Compound, Symmetry, Theory, Result
tetragonal YOCl, "P4/nmm, No. 129", DFT (PBEsol), lowest optical-branch frequency at the BZ center (negative for an imaginary mode) 98.54 cm-1; average electronic part of the relative permittivity 4.429; long-wavelength index of refraction (isotropic average) 2.105; birefringence Δn (n_e − n_o) -0.063
AgCuGa, "R3m, No. 160", PET-OMAD-S (machine-learned potential), formation energy from the elements 0.00 eV atom⁻¹
CdZn5Te6, "C222, No. 21", GLLB-SC, calculated bandgap energy 0.98 eV
Gd2Ru2O7, "I41/amd, No. 141", PBE+U, formation energy from the elements -2.58 eV atom⁻¹